We ran r2SCAN meta-GGA on O3-NaScO₂ (+6.75% shear strain between [0001] and [1-100]) and found that its calculated band gap is 4.5 eV.

When Th₄N₂Sb₂SO in C222 (on the lattice of Th4N2Bi2SO) is calculated with r2SCAN meta-GGA, the calculated band gap is 0.6 eV.

We ran MVS on D03 Mn₃Si and found that its calculated band gap is 0.0 eV. As measured, Mn3Si (Fm-3m) has a band gap of 0 eV (metallic, no gap).

When Cs₂KHS₂O₈ in C2/m (on the lattice of Cs2KHSe2O8) is calculated with GW (G0W0 from HSE06), the calculated band gap is 8.5 eV.